WTi (#57) / DFT (r2SCAN) / electronic density of states N(EF) with SO coupling 1.21 per eV per atom / cohesive energy including spin-orbit coupling 6.10 eV atom⁻¹
AcPdTaO6 (P-31c) / DFT (r2SCAN) / average Pd Bader charge 1.51 e / average Ac Bader charge 2.43 e / average Ta Bader charge 3.01 e / average O Bader charge -1.16 e